Computed values

the reaction HCO* → CO* + H* on Ru(10-15) was studied in optB88-vdW//rev-vdW-DF2 (remark: not checked against measurements), where its reaction energy (each species adsorbed separately) equals -0.72 eV.
Within ωB97M-V//r2SCAN+rVV10, the reaction Ru(dmbd)(CO)3 → Ru(dmbd)(CO)2* + CO (Ru(dmbd)(CO)3 = tricarbonyl(2,3-dimethylbutadiene)ruthenium) at a full inhibitor layer of trimethoxy(propyl)silane (bound by Si(nPr)(OMe)3 + H* → SiC5H13O2* + CH4O; 2.8 per nm²), less one molecule per cell, on amorphous SiO2 with 4.1 OH per nm² (1.45 nm² cell) (remark: not checked against measurements; a spectator ligand has slipped on or left its metal; one patch of a glass that a learned potential made; the separated products may be too high; the slab has a lower form) is found to have a reaction energy (from the separated reactants to the separated products) of 1.72 eV.
MoO2F(a) → MoO2(a) + F(a) on the Mo(110) facet was studied in rev-vdW-DF2 (remark: this method puts whole depositions too far uphill), where its reaction energy (each species adsorbed separately) equals 0.08 eV.